compound & space group & system & method & remark & specific surface energy [J/m^2] & measured \\
\hline
trigonal Ga$_3$PAsSb(11$\bar{2}$0) surface & P3m1 & film 4.1 angstroms in thickness & DFT-PBEsol & - & 0.49 & - \\
Hf4NbC5 & I4/mmm & (110) surface, 4.6 Å film & DFT-r2SCAN & doubtful: it includes the strain energy of another functional's geometry & 1.93 & - \\
trigonal Si$_3$C(11$\bar{2}$0) surface & P3m1 & film 8.4 angstroms in thickness & PET-OMat-S (machine-learned potential) & - & 0.67 & - \\
MnGe & P213 & (001) surface, 7.0 Å film & DFT-PBEsol & - & 1.64 & - \\
zinc-blende indium(III) phosphide(110) surface & - & film 10.5 angstroms in thickness & DFT (LDA) & doubtful: it includes the strain energy of another functional's geometry & 0.77 & surface energy 0.86 J/m² ((110) face, fracture surface energy) \\
Ru2Si & Pnma & (001) surface, 7.4 Å film & optB86b-vdW & doubtful: it includes the strain energy of another functional's geometry & 2.72 & - \\
FeIr3 & Pm-3m & (111) surface, 6.5 Å film & revPBE & doubtful: it includes the strain energy of another functional's geometry & 2.15 & - \\
hexagonal TaSiC$_2$(10$\bar{1}$0) surface & P6$_3$mc & film 8.4 angstroms in thickness & DFT-PBE & - & 1.55 & - \\
layered alpha-lithium aluminum oxide(11$\bar{2}$0) surface & - & film 14.0 angstroms in thickness & PET-OMAD-S (machine-learned potential) & - & 2.19 & - \\
orthorhombic Si$_3$Ge$_2$C$_3$(110) surface & Fmm2 & film 7.1 angstroms in thickness & vdW-DF-cx & doubtful: it includes the strain energy of another functional's geometry & 1.91 & - \\
L12 Ni$_3$Fe(111) surface & - & film 6.0 angstroms in thickness & PET-OMat-S (machine-learned potential) & - & 2.11 & - \\
monoclinic zirconium dioxide(010) surface & - & film 7.9 angstroms in thickness & rigid-ion Morse (force field) & - & 3.82 & ZrO2 (monoclinic, P21/c): mean surface energy 2.9 J/m² (surface enthalpy, hydrated surface, averaged over facets, calorimetry on nanoparticles) \\